Computed values

According to r²SCAN, CeNiGa6 intermetallic (P4/mmm) has a theoretical density of 7.24 g/cc, an energy relative to competing phases of -7 meV atom⁻¹, a cohesive energy of 3.70 eV atom⁻¹ and a density of states at the Fermi level of 0.38 per eV per atom.
According to r²SCAN, LiCu2O2 (Pnma) has a theoretical density of 5.51 g/cc, an energy relative to competing phases of -15 meV atom⁻¹ and a cohesive energy of 4.11 eV atom⁻¹.